First-principles data

- CaHg2Te3 (Cc): ensemble Monte Carlo (on r²SCAN's valleys corrected by HSE06) percentage fall in electron velocity from its maximum on doubling the field 28 %, electron peak velocity v_peak 1.09 10⁷ cm/s, applied field needed to bring electrons to 90% of their highest drift velocity 15 kV/cm, electron drift mobility in the field direction from Monte Carlo simulation 730 cm² V⁻¹ s⁻¹, electron peak-velocity field 19 kV/cm, average electron energy at 100 kV/cm 0.813 eV
- SrGa2Te4 (Cccm): r2SCAN ε∞ (r2SCAN) 7.83
- Y2MoTe3O12 (Pnma): r²SCAN+rVV10 magnetic moment per atom 0.00 μB per atom
- CaY3Se4 (Cmmm): r²SCAN+rVV10 volume per atom 24.0 Å^3/atom
- ordered Hg0.5Cd0.5Te (R3m): r2SCAN electron-phonon coupling strength calculated with r2SCAN at a hole concentration of 0.1 per atom 0.24, r2SCAN logarithmically averaged phonon energy ħω_log at a doping of 0.1 holes per atom 5.1 meV, superconducting Tc from an anisotropic r2SCAN calculation at a hole concentration of 0.1 per atom 0.0 K, superconducting Tc at 0.1 holes/atom (r2SCAN) 0.0 K
- KLiZnO2 (C2/m): r²SCAN, at 300 K with vibrations equilibrium volume at 300 K (r2SCAN + phonons) 13.00 Å^3/atom
- YGaO3 (R-3): DD-RSH-CAM with spin-orbit coupling computed band gap 6.97 eV
- Mg5SbI4 (I4/m): r²SCAN+rVV10 plasma frequency along the a axis 3.48 eV, intraband plasma frequency for b-axis polarisation 3.48 eV, plasma frequency ωp along c 4.89 eV, ħω_p (largest principal component) 4.89 eV